Computed values

Task: estimate the r2SCAN result for the (211) surface of cubic BaTiO3 in Pm-3m (ending in half a plane of O over BaTiO, from the bulk band edges).
Answer: ionization energy 6.08 eV

Q: What does HSE06 give for the (100) surface of YBO2Se in Cmc21 (ending in YBO2Se over YBO2Se, from the bulk band edges)?
A: The ionization energy is 5.36 eV.

Q: What does r2SCAN give for the (010) γ-MnP4 surface (terminated by 2 P over P, from the bulk band edges)?
A: The ionization energy is 5.09 eV.

Task: estimate the HSE06 result for the (010) surface of Tl4S3 in P21/c (ending in half a plane of Tl over S, from the bulk band edges).
Answer: ionization energy 4.73 eV

Task: estimate the r2SCAN+rVV10 result for the (11-20) ordered ZnTe0.5Se0.5 surface in P3m1 (terminated by Zn2TeSe over Zn2TeSe, from the bulk band edges).
Answer: ionization energy 5.24 eV

Q: What does r2SCAN give for the (11-1) KAsOF4 surface in P21/c (terminated by F (out of 3 F) over 2 F (out of 3 F) and O, from the bulk band edges)?
A: The ionization energy is 8.67 eV.

Task: estimate the r2SCAN result for the (100) tetragonal TiSnO3 surface (terminated by TiO2 over SnO, from the bulk band edges).
Answer: ionization energy 4.19 eV

Task: estimate the HSE06 result for the (11-1) C12H12CdI2N6 surface in P-1 (terminated by 2 H over 2 H and C2I, from the bulk band edges).
Answer: ionization energy 6.23 eV

Q: What does HSE06 give for the (100) Ba2CoO4 surface in Pnma (terminated by O (out of BaO) over Ba (out of BaO) and Ba, from the bulk band edges)?
A: The ionization energy is 4.74 eV.

Task: estimate the HSE06 result for the (100) CrTiTaO6 surface in P42nm (terminated by 3 O over CrTiTa, from the bulk band edges).
Answer: ionization energy 8.52 eV

Q: What does r2SCAN give for the (101) Ag2InGaS4 surface in I-4 (terminated by Ag over S and Ag, from the bulk band edges)?
A: The ionization energy is 5.79 eV.

Q: What does HSE06 give for the (100) Ca3In2As4 surface in Pnnm (terminated by a half-occupied layer of Ca over In, from the bulk band edges)?
A: The ionization energy is 3.68 eV.

Q: What does r2SCAN+rVV10 give for the (001) ordered Hg0.5Zn0.5Te surface in P-4m2 (terminated by a half-occupied layer of Hg over Te, from the bulk band edges)?
A: The ionization energy is 4.90 eV.

Task: estimate the HSE06 result for the (100) surface of Ba3Zr2MoO9 in C2/m (ending in half a plane of O over BaZrO, from the bulk band edges).
Answer: ionization energy 4.82 eV

Q: What does HSE06 give for the (001) ordered Hf0.5Zr0.5S3 surface in Pm (terminated by 2 S over Hf, from the bulk band edges)?
A: The ionization energy is 6.74 eV.

Task: estimate the r2SCAN result for the (210) Sr6HfO8 surface in Fm-3m (terminated by O over Sr4O2, from the bulk band edges).
Answer: ionization energy 4.15 eV

Task: estimate the r2SCAN result for the (111) Y2(CO3)3 surface in I213 (terminated by 3 O over 3 O and YC3O3, from the bulk band edges).
Answer: ionization energy 8.46 eV

Q: What does r2SCAN+U give for the (110) surface of CrO in Cccm (ending in half a plane of Cr over CrO2, from the bulk band edges)?
A: The ionization energy is 4.03 eV.

Task: estimate the HSE06 result for the (100) K2Mo2O7 surface in P-1 (terminated by O over O and O, from the bulk band edges).
Answer: ionization energy 8.30 eV

Task: estimate the HSE06 result for the (010) ordered GeTe0.75Se0.25 surface in P2/c (terminated by Te over Se, from the bulk band edges).
Answer: ionization energy 4.58 eV

Q: What does r2SCAN give for the (102) BaAgSF surface in P4/nmm (terminated by AgF over BaS, from the bulk band edges)?
A: The ionization energy is 4.28 eV.

Q: What does r2SCAN give for the (100) CaLaFe2O6 surface in Pmn21 (terminated by 2 O over 2 Fe, from the bulk band edges)?
A: The ionization energy is 5.34 eV.

Task: estimate the r2SCAN+rVV10 result for the (11-20) surface of HgO in P3221 (ending in O over 2 Hg, from the bulk band edges).
Answer: ionization energy 6.88 eV

Task: estimate the HSE06 result for the (010) LaLuO3 surface in Pnma (terminated by a half-occupied layer of LaO over O, from the bulk band edges).
Answer: ionization energy 4.81 eV